DFT results

Calculations on AgMnBr₃ (space group C2/m) with HSE yield a calculated direct band gap of 3.48 eV.